formula; space group; case; functional; remark; result
Ce-doped o-HfO2 (Pca2₁) at 12.5% of the cation sites, with the dopants layered in successive adjacent cation planes perpendicular to b; -; stress-free, Hf28Ce4O64 cell; DFT-HSE06; not checked against measurements; "Hill-averaged bulk modulus 212 GPa; Hill-averaged shear modulus 107 GPa"
gaseous ReO(OH); -; name: hydroxooxorhenium; ωB97X-D3(BJ); -; "shortest Re–O bond length (central atom to ligand) 1.672 angstrom; center-to-ligand d_max(Re–O) 1.845 angstrom; bond angle ∠(O–Re–O) 145 degrees"
gas-phase dissociation AsMe2 → AsMe + CH3; -; -; ωB97M-V//ωB97X-D3(BJ); not checked against measurements; ΔE_diss(0 K) 2.56 eV
P–I pair (neutral atoms, isolated); -; lowest electronic state found, relative to the separate atoms; scalar-relativistic ωB97M-V; not checked against measurements; "interaction energy at a separation of 0.25 Å 8373.4 eV; interaction energy at a separation of 0.3 Å 5592.6 eV; interaction energy at a separation of 0.35 Å 3837.6 eV; interaction energy at a separation of 0.4 Å 2696.1 eV; interaction energy at a separation of 0.45 Å 1956.4 eV; interaction energy at a separation of 0.5 Å 1463.4 eV"
otherwise H-covered Ge(001)-2×1, with its top layer of Si; -; "band of the bend of SiH bonded to Cl and two Ge (the higher in wavenumber of 2 such; one mode per cell) at the reacting site before the step Cl* + H* → HCl(g) (with both atoms from the first of two neighbouring top atoms that aren't dimerised (SiH-Cl and SiH-H); each site atom also has an outer H), 2.6 nm² cell"; r²SCAN+rVV10; -; "harmonic vibrational frequency 762 cm-1; harmonic vibrational frequency upon H-to-D isotopic substitution 561 cm-1"
SiH2F2* on tetragonal MoSi2(110) (Mo/Si termination); -; -; r²SCAN+rVV10//rev-vdW-DF2; the same calculation in rev-vdW-DF2 missed its lab check on binding energies; "ΔG_ads (harmonic approximation, 200 °C, 10 Pa) -0.26 eV; ΔG_ads (harmonic approximation, 300 °C, 10 Pa) -0.01 eV; ΔG_ads (harmonic approximation, 400 °C, 10 Pa) 0.23 eV"
single F-for-O substitution in amorphous-phase InGaZnO4; -; at an O site originally bonded to In at 2.06 Å, Zn at 2.16 Å, In at 2.21 Å, In at 2.24 Å, Fermi level at the conduction band minimum, against ½F2 and ½O2; HSE06 (relaxed in HSE06); "a learned potential made the glass; not checked against measurements; one site in one model"; E^f (q = +1) -0.90 eV
SiH3SiH2* on Ru(10-11); -; -; rev-vdW-DF2; some starts fell apart, so it may be short-lived; "adsorbate net charge from Bader charge analysis 0.19 e; change in work function due to adsorption of one adsorbate per 0.93 nm² -0.42 eV; largest harmonic frequency of the adsorbed species 2171 cm-1"
alpha-Al2O3; R-3c; Au on Al's site, charge +2; DFT-PBEsol; -; "Au-O bond length (3 nearest O atoms) 1.98 angstrom; force constant k of the Au–O stretch (3 nearest O atoms) 17.0 eV/Å²; gold–oxygen separation for the 4th to 6th closest neighbouring oxygen atoms 2.00 angstrom; bond-stretching force constant k between Au and its 4th through 6th closest O atoms 14.8 eV/Å²"
Sn–I pair (neutral atoms, isolated); -; lowest electronic state found; scalar-relativistic r²SCAN; -; energy difference ΔE between the second-lowest and lowest electronic configurations found at a separation of 1 Å 0.79 eV
decomposition of adsorbed CH2C to adsorbed CH2 and adsorbed atomic carbon on the Rh(211) surface; -; -; RPBE//rev-vdW-DF2; -; activation barrier relative to the adsorbed reactant 1.27 eV
AuAl2; #225; interstitial F (F_{i}) diffusion; DFT-r2SCAN; "not checked against measurements; the barrier differs much at the rougher settings that chose the path; in at least one functional the barrier is too small to resolve"; "3D migration energy barrier E_m without zero-point correction 0.22 eV; ZPE-corrected migration barrier for 3D diffusion 0.19 eV"
Si atom occupying an Mo site in amorphous MoN; -; mean over sites; RPBE on r²SCAN geometries; "not checked against measurements; a learned potential made the glass"; formation energy of the substitutional atom, bulk Si and Mo references 0.51 eV
Si; -; pair made of substitutional C and substitutional Au, charge 0, Cs but nearly C3v symmetry, local vibrational mode: the 2nd highest of 2; DFT-r2SCAN; -; "mode kinetic energy fraction on the defect C 0.78; higher of the kinetic energy distribution (KED) fractions for the 2 silicon atoms 1.94 Å from the defect's carbon 0.10; kinetic energy fraction of the mode localized on the smaller contributor of the 2 Si neighbors at 1.94 Å from the defect C 0.09; vibration angle of the defect's C atom from a ⟨110⟩ direction 2 degrees"
SiH2Cl2* on Cu(111); -; -; detailed balance with unit sticking on optB88-vdW//rev-vdW-DF2; the same calculation in rev-vdW-DF2 missed its lab check on binding energies; "log10 of the desorption rate constant in s⁻¹ at 200 °C 12.7; log10 of the desorption rate constant in s⁻¹ at 300 °C 13.3; log10 of the desorption rate constant in s⁻¹ at 400 °C 13.7"
the gas-phase dissociative electron attachment e⁻ + C2HF3 → CF2=CH + F⁻; -; parent molecule: trifluoroethylene; PBE0-D3(BJ)//ωB97X-D3(BJ); not checked against measurements; thermodynamic threshold energy at 0 K 1.85 eV
BN; #194; cleavage along the (10-10) plane, layered hexagonal structure, cut between atomic planes 1.44 Å apart, with B and N outermost on both sides; r²SCAN+rVV10; not checked against measurements; "relaxed W_sep (1×1 cell, total for the two surfaces) 4.13 J m⁻²; rigid decohesion energy (sum over both surfaces, no relaxation) 12.53 J m⁻²; peak tensile stress in unrelaxed cleavage 97.0 GPa; crack opening at the maximum of the traction–separation curve 0.45 angstrom; rigid W_sep per broken bond 6.38 eV"
β-Si3N4; -; pair made of Si-site Ti and Si-site Mg, charge -2, C1 symmetry, local vibrational mode: the highest of 4, mostly of atoms other than the defect's Mg; DFT-r2SCAN; -; harmonic wavenumber shift Δν for ¹⁵N-for-¹⁴N substitution at one nitrogen atom 1.94 Å from the defect's magnesium -30.4 cm-1
Co on the Al site at the (101)[010] symmetric tilt grain boundary in θ-CuAl2; -; one solute atom per 0.92 nm²; DFT-PBEsol; "not checked against measurements; a lower structure of the clean boundary exists"; Rice-Wang ΔW_sep per solute, no solute migration to a better surface site after cleavage (< 0 embrittling) 0.98 eV
monoclinic (P21/c) Hf0.5Zr0.5O2 with Sn on 6.25% of the cation sites; -; clamped to the polar phase's (001) plane at +2% biaxial strain, in its own lowest orientation, one quasi-random Hf15Zr15Sn2O64 cell; DFT-r2SCAN; not checked against measurements; "short lattice constant of the pseudocubic cell 5.142 angstrom; length of the middle pseudocubic axis 5.148 angstrom; longest cell edge in the pseudocubic setting 5.381 angstrom"
gaseous Al(C2H5)2(EtCp); -; 10 Pa in 100 Pa of N2; unimolecular rate theory on ωB97M(2)//PBE0-D3(BJ); the same calculation in ωB97M-V missed its lab check on main-group rates; "log10(k_tot/s⁻¹) for one-step unimolecular decomposition at 100 °C -10.8; log10(k_tot/s⁻¹) for one-step unimolecular decomposition at 200 °C -5.7; log10(k_tot/s⁻¹) for one-step unimolecular decomposition at 300 °C -2.4; log10(k_tot/s⁻¹) for one-step unimolecular decomposition at 400 °C 0.0; temperature at which the overall one-step unimolecular dissociation rate reaches 0.01 s⁻¹ 315 °C"
3R-MoS2; -; interstitial Cr; DD-RSH-CAM; "a lower state may be missing; this method missed its lab check"; "q_max (stable charge states) 2 e; lowest stable defect charge state 0.00 e"
an intermediate of the gas-phase ligand exchange Al(CH3)2Cl + BH3 → AlH(CH3)Cl + BH2CH3; -; singlet, with both the old and the new bonds; r²SCAN-D4//ωB97X-D3(BJ); not checked against measurements; enthalpy relative to the separated reactants at 298 K -137.1 kJ/mol
interstitial N at the (011) twin boundary in MnP-type NiSi; -; 1.51 solute atoms per nm²; r²SCAN + Landauer transport; "this method missed its lab check on pure metals' clean boundaries; may not be converged"; "added area-specific resistance vs. the undoped boundary 0.030 fΩ m²; resistance-area product 1.87 fΩ m²; mean electron reflectance 51.3 %; ballistic Landauer conductance per unit area 0.2742 ×10¹⁵ S/m²"